Within DFT-r2SCAN, Al4 As1 P3 in Pm is found to have an energy of formation of -0.71 eV per atom.
A sheet of SiSe2 was studied in DFT-PBEsol (remark: doubtful: it includes the strain energy of another functional's geometry), where its energy of formation equals -0.39 eV per atom.
Within DFT-PBEsol, S3 Se1 Zn4 in Cm is found to have an energy of formation of -0.77 eV per atom.
Within DFT-r2SCAN, Ge1 Ni1 Ru3 Si1 in Pmn2₁ is found to have an energy of formation of -0.24 eV per atom.
Within optB88-vdW, Nb1 S4 Te4 W3 in Pm is found to have an energy of formation of -0.56 eV per atom.
Al1 Ga1 O3 in R3c was studied in DFT (LDA) (remark: doubtful: it includes the strain energy of another functional's geometry), where its energy of formation equals -2.78 eV per atom.
HfSnO4 in Pmmm was studied in DFT-PBEsol, where its energy of formation equals -2.70 eV per atom.
Al1 Ga1 S3 in C2/m was studied in DFT-PBE, where its energy of formation equals -0.83 eV per atom.